When Ca2Pt4Sn3Bi (P-4m2, tetragonal) is calculated with r²SCAN, the unscreened Drude plasma energy is 4.56 eV, the lowest unscreened intraband plasma energy over electric-field directions is 2.67 eV, the position of the lowest plasmon resonance is 11.69 eV, the localised surface plasmon Q factor (−ε1/ε2) for 633 nm light is 0.67, the solar absorptance at zero transmittance is 36 % and the visible light transmittance of a 10 nm film is 39 %.

When Sr2La4Bi3O2 (I4/mmm, tetragonal) is calculated with r²SCAN+rVV10, the unscreened Drude plasma energy is 2.41 eV, the lowest unscreened intraband plasma energy over electric-field directions is 0.34 eV, the position of the lowest plasmon resonance is 11.26 eV, the solar absorptance at zero transmittance is 64 %, the visible light transmittance of a 10 nm film is 49 % and the width of the hyperbolic frequency range is 0.04 eV.